Calculated properties

The reaction O-H* + Mo(MeCp)(CO)2(NO) → O-Mo(CO)2(NO)* + MeCpH (Mo(MeCp)(CO)2(NO) = dicarbonyl(methylcyclopentadienyl)(nitrosyl)molybdenum) at a full inhibitor layer of bis(dimethylamino)dimethylsilane (bound by SiMe2(NMe2)2 + H* → SiC4H12N* + C2H7N; 2.1 per nm²) on a-SiO2 (4.1 OH/nm²) (1.45 nm² cell, gas at 10 Pa) was studied in transition-state theory on r²SCAN+rVV10 (remark: not checked against measurements; one patch of a glass that a learned potential made; the slab has a lower form; with estimated vibrations), where its kB T² d ln k_des/dT for the gaseous product at 250 °C equals 0.55 eV, its log10 of the prefactor of desorption of the gaseous product in s⁻¹ at 250 °C equals 17.6 and its base-10 logarithm of the product desorption rate constant in s⁻¹ at 250 °C equals 12.3.
The reaction [C8H17S]* + HfCp(NMe2)3 → NMe2* + [C8H17S]Hf(C5H5)(NMe2)2 (HfCp(NMe2)3 = (cyclopentadienyl)tris(dimethylamido)hafnium) at a full inhibitor layer of 1-octanethiol (bound by OctSH → C8H17S* + ½ H2; 6.1 per nm²) on clean W(110) (1.48 nm² cell) was studied in rev-vdW-DF2//r²SCAN+rVV10 (remark: not checked against measurements; an inhibitor lifts off the surface, over an unknown barrier; from a constrained structure, not a true saddle), where its saddle-point energy relative to the isolated reactants equals 10.41 eV and its activation energy from the adsorbed state equals 10.85 eV.
MoF6 adsorbed on (-111) facet of monoclinic HfO2 bearing 2.3 terminal and 6.9 bridging chlorine atoms per square nanometer (1.31 nm² cell) was studied in transition-state theory on optB88-vdW//r²SCAN+rVV10 (remark: not checked against measurements; includes the strain of a crowded layer), where its log10 of the rate coefficient for molecular desorption in s⁻¹ at 150 °C equals 12.0, its log10 of the rate coefficient for molecular desorption in s⁻¹ at 250 °C equals 12.7 and its log10 of the rate coefficient for molecular desorption in s⁻¹ at 350 °C equals 13.1.
Tetrakis(dimethylamido)hafnium adsorbed on a full inhibitor layer of butanethiol (bound by BuSH → C4H9S* + ½ H2; 5.9 per nm²), less one molecule per cell, on clean Cu(100) (1.01 nm² cell) was studied in optB88-vdW//r²SCAN+rVV10 (remark: not checked against measurements; the reference layer relaxed to a lower form), where its molecular adsorption energy (negative if bound) equals -0.94 eV.